Ru→Ni substitution (Ru in place of Ni) at the Σ3 (111)[1-10] symmetric tilt GB in CsCl-structure NiAl, one solute atom per 0.57 nm²
functional: PBEsol
remark: not checked against measurements
energy of the solute at its most stable segregation site minus that on a substitutional site in bulk NiAl: -0.16 eV